compound & space group & method & volume per atom [Å^3/atom] \\
\hline
V4AuC2S & No. 187 & r²SCAN & 11.8 \\
MoGa & No. 63 & HSE12 & 14.9 \\